DFT results

When Ag4BaCs (P6/mmm) (NM calculation) is calculated with r2SCAN meta-GGA, the modulus of rigidity (G) is 11 GPa and the elastic modulus is 30 GPa.
When IrPtLi2Te4 (P-3m1) is calculated with r2SCAN meta-GGA, the modulus of rigidity (G) is 17 GPa and the elastic modulus is 45 GPa.
When CuLiTe2 (Cmc2_1) (NM calculation) is calculated with r2SCAN+rVV10, the modulus of rigidity (G) is 17 GPa and the elastic modulus is 44 GPa.
We ran r2SCAN+rVV10 on AuCoO2 (R-3m) and found that its modulus of rigidity (G) is 74 GPa and its elastic modulus is 199 GPa.